DFT results

ordered Li2GeSe2.5S0.5 [P1]; DFT (PBEsol) (remark: doubtful: it includes the strain energy of another functional's geometry); excess enthalpy over a mechanical mixture of Cc Li2GeS3 and Cc Li2GeSe3: 10.06 meV per atom